First-principles data

rhombohedral LaNiO3 was studied in r2SCAN+rVV10, where its net moment equals 0.0 μB/atom.